[r2SCAN meta-GGA] Ti2MoTe6 (P-6m2), keeping the W2MoTe6 lattice: density of states within about 0.2 eV of the Fermi level = 0.314 states/eV per atom
[DFT (PBEsol)] ordered Hf0.5Zr0.5SnAs (P4mm): density of states within about 0.2 eV of the Fermi level = 0.418 states/eV per atom
[PBEsol+SOC] NdAs2O4Cl (P4/mmm) (remark: doubtful: the average over energy may be far from the value at the Fermi level itself, and can even change the other way): density of states within about 0.2 eV of the Fermi level = 0.704 states/eV per atom
[rMS-RPBEl] Pt2Au3 (R-3m), at 8 GPa: density of states within about 0.2 eV of the Fermi level = 0.432 states/eV per atom
[DFT (PBEsol)] IrNi3SiGe (P-6m2): density of states within about 0.2 eV of the Fermi level = 0.594 states/eV per atom
[HSE12s] In3Se4 (R-3m): density of states within about 0.2 eV of the Fermi level = 0.150 states/eV per atom
[LAK] NbAu2Zn (Fm-3m), keeping the NbRh2Zn lattice: density of states within about 0.2 eV of the Fermi level = 0.472 states/eV per atom, mean Fermi velocity = 4.939 10⁵ m/s
[HISS+SOC] Ba3SiAlSn2 (Imm2), keeping the Ba3GaAlSn2 lattice: density of states within about 0.2 eV of the Fermi level = 0.460 states/eV per atom
[r2SCAN meta-GGA] HfTaCoSi2 (I-4m2): density of states within about 0.2 eV of the Fermi level = 0.473 states/eV per atom, spin polarisation near the Fermi level = 4.73 %, largest spin moment on one atom = 1.456 μB
[WC] MnFe5Pt2 (I4/mmm): density of states within about 0.2 eV of the Fermi level = 1.300 states/eV per atom, spin polarisation near the Fermi level = -21.73 %, largest spin moment on one atom = 2.687 μB
[r2SCAN meta-GGA] Si5C3Ge2 (P3m1): density of states within about 0.2 eV of the Fermi level = 0.155 states/eV per atom
[r2SCAN meta-GGA] CoCuAl (I4mm), [100] axis strained uniaxially by +0.75%: density of states within about 0.2 eV of the Fermi level = 0.428 states/eV per atom, mean Fermi velocity = 4.393 10⁵ m/s
[WC] Mn2RuGaN (P4/mmm): density of states within about 0.2 eV of the Fermi level = 0.903 states/eV per atom, spin polarisation near the Fermi level = -11.61 %, largest spin moment on one atom = 2.112 μB
[rSCAN] TaVNi6 (Pmm2), +3.6% (010) biaxial strain: density of states within about 0.2 eV of the Fermi level = 0.732 states/eV per atom
[MS-B86bl] In3As2Sb (P-3m1), ε = +2.4% along [0001], all other strain components zero: density of states within about 0.2 eV of the Fermi level = 0.487 states/eV per atom
[MS0] Cs2NaVI6 (P-3m1), +4.5% [1-100]/[0001] shear strain (remark: doubtful: the average over energy may be far from the value at the Fermi level itself, and can even change the other way): density of states within about 0.2 eV of the Fermi level = 0.527 states/eV per atom
[r2SCAN meta-GGA] ordered Ca2IrRhAl0.5Ga0.5 (C2): density of states within about 0.2 eV of the Fermi level = 0.383 states/eV per atom
[BLYP] Mg3TaAu4 (P4/mmm), keeping the Mg3HfAu4 lattice: density of states within about 0.2 eV of the Fermi level = 0.496 states/eV per atom
[r2SCAN meta-GGA] MnSi2 (Fm-3m): density of states within about 0.2 eV of the Fermi level = 0.452 states/eV per atom, mean Fermi velocity = 6.057 10⁵ m/s, spin polarisation near the Fermi level = -36.91 %, largest spin moment on one atom = 2.143 μB
[HSE12s] Ag4Cu3 (I4/mmm): density of states within about 0.2 eV of the Fermi level = 0.238 states/eV per atom
[AM05] Mo3Al4 (I4/mmm): density of states within about 0.2 eV of the Fermi level = 0.699 states/eV per atom
[r2SCAN+rVV10] Sn3S2Te4 (P3m1): density of states within about 0.2 eV of the Fermi level = 0.223 states/eV per atom
[r2SCAN meta-GGA] ordered Hf2In0.5Ga0.5 (Cmmm), ε = +2.4% along [010], all other strain components zero: density of states within about 0.2 eV of the Fermi level = 0.363 states/eV per atom, energy relative to the unstrained cell = 4.881 meV/atom, uniaxial stress, positive in tension = 3.072 GPa
[DFT (PBEsol)] Ti2TaOs (P4/mmm): density of states within about 0.2 eV of the Fermi level = 0.869 states/eV per atom, mean Fermi velocity = 4.142 10⁵ m/s